Simulation summary

According to PBEsol on HSE06 geometries, the sulfur-vacancy pair (S_{As}–V_{Ga}) in AsGa (charge -1, spin 1/2, about Cs symmetry, nucleus: As with 4 Ga at 2.45 to 2.47 Å, 4.17 Å from the atom with the most spin, mean of 2 alike) (remark: rough, as it's sensitive to the k-mesh) has a quadrupole coupling constant e²qQ/h of ⁷⁵As of 10.3 MHz.